[DFT (LDA)] Zr2PtNiSi4 (Cmc21), Cmc21 order with 100% unlike pairs: electronic density of states near the Fermi level (within about 0.4 eV) = 0.519 states/eV per atom